First-principles data

At the DFT (PBE) level, a 2D slab of ordered Bi2S1.5Te1.5 (ΔL/L_0 = +3% along the in-plane direction orthogonal to a shortest lattice vector, other dimensions clamped) shows a CBM effective mass of 0.12 m₀.

At the DFT (PBEsol) level, ordered Sc0.5Al0.5N [No. 187] shows a CBM effective mass of 0.53 m₀.

According to r2SCAN+D3(BJ), realgar (AsS) (under +1.8% shear between [010] and [001]) has a CBM effective mass of 0.82 m₀.

According to DFT (PBEsol), Al2Ga2InP6Y [No. 8] has a CBM effective mass of 0.22 m₀.

According to PW91, zinc-blende BP has a CBM effective mass of 0.31 m₀. When it is measured, the electron mass is 0.67 m_e (zincblende, 300 K).

According to DFT (PBEsol), GaO4TlZn [No. 160] has a CBM effective mass of 0.12 m₀.

At the DFT (PBEsol) level, MgO6PbZr2 [No. 123] shows a CBM effective mass of 0.34 m₀.

At the PBE+D3(BJ) level, GeN4SnZn2 [No. 7] shows a CBM effective mass of 0.11 m₀.

At the GLLB-SC level, cubic O3PbTi [No. 221] (remark: doubtful) shows a CBM effective mass of 0.87 m₀.

At the WC level, cubic O2Zr (at p = 2.5 GPa) shows a CBM effective mass of 0.79 m₀.

According to DFT (PBEsol), AgKO [No. 139] has a CBM effective mass of 0.54 m₀.

According to RPBE, ordered AlP0.8Sb0.2 [No. 82] (remark: doubtful) has a CBM effective mass of 0.33 m₀.

According to r2SCAN meta-GGA, ScCu2InO4 [C2/m] (-0.75% uniaxial strain along [001]) has a CBM effective mass of 0.53 m₀.

According to DFT (PBE), O4ScTa [No. 14] has a CBM effective mass of 1.40 m₀.

At the DFT (PBE) level, h-BN (under +1.5% shear between [11-20] and [1-100]) shows a CBM effective mass of 0.53 m₀.

According to LAK, Al2LaO6Y [No. 14] has a CBM effective mass of 0.53 m₀.

According to DFT-LDA, ordered Ge1.5Si1.5N4 [No. 146] ((0001) biaxial strain, ε = -0.8%) has a CBM effective mass of 0.42 m₀.

According to revPBE, BiGaO3 [No. 167] has a CBM effective mass of 0.45 m₀.

According to BLYP, KLiH2S2 [P-4m2] (at 16 GPa) has a CBM effective mass of 0.27 m₀.

According to DFT (PBE), KLiTa2O6 [Pmm2] (+1.6% uniaxial strain along [010], other dimensions held) has a CBM effective mass of 0.49 m₀.

At the DFT (PBE) level, ReO3-type F3Sc (remark: doubtful) shows a CBM effective mass of 1.66 m₀.

At the DFT (PBE) level, HfLaO6RbZr [No. 8] (remark: doubtful) shows a CBM effective mass of 0.79 m₀.

According to DFT (PBEsol), Ni3Rb2S4 [No. 69] (-2.25% axial strain in the [010] direction) has a CBM effective mass of 1.04 m₀.

At the r2SCAN meta-GGA level, Be4CdS5 [No. 160] shows a CBM effective mass of 0.71 m₀.

At the WC level, Mg4Pb4S7Se [No. 8] shows a CBM effective mass of 0.62 m₀.

According to DFT (PBE), AlGaSrTe4 [No. 23] has a CBM effective mass of 0.25 m₀.

At the DFT (PBE) level, Hf3Si3N8 [R3] (+1.5% uniaxial strain along [0001]) shows a CBM effective mass of 0.91 m₀.

At the RPBE level, cristobalite-type BO4P (-1.5% axial strain in the [110] direction) shows a CBM effective mass of 0.59 m₀.

At the DFT (PBE) level, a 2D slab of BiSbSeTe2 shows a CBM effective mass of 0.10 m₀.

According to DFT (PBEsol), NbO6Pb2Sc [No. 25] ((010) biaxial strain, ε = -2%) (remark: doubtful) has a CBM effective mass of 0.78 m₀.

According to DFT (PBE), O6Sc2SrTi [No. 155] has a CBM effective mass of 1.12 m₀.

At the r2SCAN+D3(BJ) level, a 2D slab of ordered GaSe0.5S0.5 shows a CBM effective mass of 0.22 m₀.